| Formula | System | Theory | Remark | Result |
|---|---|---|---|---|
| wurtzite AlN with In on 4.17% of the cation sites and La on 4.17% of the cation sites | stress-free, one quasi-random Al44In2La2N48 cell, uniform polarization reversal through the layered hexagonal structure | DFT (PBEsol) | not checked against measurements | energy barrier for polarization reversal 233.2 meV per formula unit; reaction energy of polarization switching, E$_{final}$ − E$_{initial}$, without dopant rearrangement 1.5 meV per formula unit; half of the polarisation reversal 2P_s along the c-axis 128.8 μC cm⁻² |
| polar orthorhombic (Pca21) ZrO2 with Lu on 6.25% of the cation sites and compensating vacancies on 1.56% of the O sites | (001) film at +2% biaxial strain, one quasi-random Zr30Lu2O63 cell, uniform polarization reversal with oxygen crossing the cation planes, through Pbcm | DFT (PBEsol) | not checked against measurements | energy barrier for polarization reversal 144.2 meV per formula unit; reaction energy of polarization switching, E$_{final}$ − E$_{initial}$, without dopant rearrangement 2.4 meV per formula unit; half of the polarisation reversal 2P_s along the c-axis 68.5 μC cm⁻² |
| wurtzite Zn0.67Mg0.33O with Ge on 4.17% of the cation sites and compensating vacancies on 4.17% of the cation sites | stress-free, one quasi-random Zn28Mg16Ge2O48 cell, uniform polarization reversal through the layered hexagonal structure | r2SCAN meta-GGA | not checked against measurements | energy barrier for polarization reversal 32.1 meV per formula unit; reaction energy of polarization switching, E$_{final}$ − E$_{initial}$, without dopant rearrangement -2.8 meV per formula unit; half of the polarisation reversal 2P_s along the c-axis 79.1 μC cm⁻² |
| terbium-doped Hf$_{0.5}$Zr$_{0.5}$O$_2$ in the polar Pca2_1 phase, Tb on 12.5% of cation sites with compensating V_O on 3.12% of O sites | unstressed, one Hf$_{14}$Zr$_{14}$Tb$_4$O$_{62}$ SQS, uniform polarization inversion, SA-type oxygen displacement across the cation planes, Pbcm structure on the path | HSE06 on r2SCAN+rVV10 geometries | not checked against measurements | energy barrier for polarization reversal 190.1 meV per formula unit |
| silver-doped Hf$_{0.5}$Zr$_{0.5}$O$_2$ in the polar Pca2_1 phase, Ag on 6.25% of cation sites with compensating V_O on 4.69% of O sites | unstressed, one Hf$_{15}$Zr$_{15}$Ag$_2$O$_{61}$ SQS, uniform polarization inversion, SA-type oxygen displacement across the cation planes, Pbcm structure on the path | DFT-LDA | not checked against measurements | energy barrier for polarization reversal 170.3 meV per formula unit; reaction energy of polarization switching, E$_{final}$ − E$_{initial}$, without dopant rearrangement 17.2 meV per formula unit; half of the polarisation reversal 2P_s along the c-axis 66.1 μC cm⁻² |
| polar orthorhombic (Pca21) ZrO$_2$ with Sn on 6.25% of the cation sites | (001) layer, -2% biaxial strain, one quasi-random Zr$_{30}$Sn$_2$O$_{64}$ structure, lowest polarization-inversion path found with no constraint on the path, 32 formula units | r2SCAN+rVV10 | not checked against measurements; the path passes a structure below both polar states | energy barrier for polarization reversal 26.6 meV per formula unit |
| polar orthorhombic (Pca21) Hf$_{0.5}$Zr$_{0.5}$O$_2$ with Ce on 12.5% of the cation sites | (001) film, +2% biaxial strain, Hf$_{14}$Zr$_{14}$Ce$_4$O$_{64}$ SQS cell, homogeneous polarization switching with polar and spacer layers interchanged | DFT (PBEsol) | not checked against measurements | energy barrier for polarization reversal 13.6 meV per formula unit; reaction energy of polarization switching, E$_{final}$ − E$_{initial}$, without dopant rearrangement 3.6 meV per formula unit; half of the polarisation reversal 2P_s along the c-axis 41.5 μC cm⁻² |
| wurtzite-structure GaN with 33.3% of its cation sites occupied by Gd | (0001) thin film, in-plane biaxial strain -2%, one Ga$_{32}$Gd$_{16}$N$_{48}$ quasirandom supercell, homogeneous ferroelectric switching along the path through the planar h-BN-like configuration | DFT-LDA | not checked against measurements | energy barrier for polarization reversal 412.6 meV per formula unit; reaction energy of polarization switching, E$_{final}$ − E$_{initial}$, without dopant rearrangement 3.0 meV per formula unit |
| polar orthorhombic (Pca21) ZrO2 with Ca on 6.25% of the cation sites and Nb on 12.5% of the cation sites | stress-free, one quasi-random Zr26Nb4Ca2O64 cell, lowest unconstrained path found for polarization reversal in 32 formula units | r2SCAN+rVV10 | not checked against measurements | energy barrier for polarization reversal 19.8 meV per formula unit |
| wurtzite-structure ZnO with 25% of its cation sites occupied by Ca | (0001) layer, -1% biaxial strain, one quasi-random Zn$_{36}$Ca$_{12}$O$_{48}$ structure, lowest polarization-inversion path found with no constraint on the path, 48 formula units | r2SCAN meta-GGA | not checked against measurements | energy barrier for polarization reversal 42.7 meV per formula unit |
| polar Pca2₁ phase of Hf$_{0.5}$Zr$_{0.5}$O$_2$ with 6.25 cat.% Sr and 12.5 cat.% Ta | unstressed, one Hf$_{13}$Zr$_{13}$Ta$_4$Sr$_2$O$_{64}$ SQS, uniform polarization inversion, SA-type oxygen displacement across the cation planes, Pbcm structure on the path | r2SCAN+rVV10 | not checked against measurements | energy barrier for polarization reversal 142.6 meV per formula unit; reaction energy of polarization switching, E$_{final}$ − E$_{initial}$, without dopant rearrangement -0.2 meV per formula unit; half of the polarisation reversal 2P_s along the c-axis 72.8 μC cm⁻² |
| polar Pca2₁ phase of ZrO$_2$ with 6.25 cat.% Ba and 6.25 cat.% W | unstressed, one Zr$_{28}$Ba$_2$W$_2$O$_{64}$ SQS, uniform polarization inversion, SA-type oxygen displacement across the cation planes, Pbcm structure on the path | HSE06 on r2SCAN+rVV10 geometries | not checked against measurements | energy barrier for polarization reversal 134.1 meV per formula unit |